C15 Al2U | DFT (PBEsol) | PBEsol energy gap between non-f states at the valency found in the Hubbard-I limit: 0.0 eV
CeZrSb (space group I4/mmm) | DFT (PBEsol) | PBEsol energy gap between non-f states at the valency found in the Hubbard-I limit: 0.0 eV